First-principles data

HSE06+D3 run on C6H10Cl4N4Ni (P-1) finished: V/N = 12.4 Å³ per atom
rigid-ion Morse (force field) run on Ba2Sc2O5 (C2/m) finished: lowest Γ-point phonon frequency excluding acoustic modes (imaginary reported as negative) = 71.73 cm⁻¹